Simulation summary

gaseous IrF2Cl (name: chlorodifluoroiridium) was studied in r²SCAN-D4//ωB97X-D3(BJ) (remark: the singlet is spin-contaminated, so the true gap is probably about twice this), where its ΔE(triplet → singlet) excluding zero-point energy equals 0.32 eV.
gaseous MoSCl⁺ (triplet, cation of: chlorosulfidomolybdenum) was studied in PBE0-D3(BJ)//ωB97X-D3(BJ) (remark: the singlet is spin-contaminated, so the true gap is probably about twice this), where its ΔE(triplet → singlet) excluding zero-point energy equals 0.38 eV.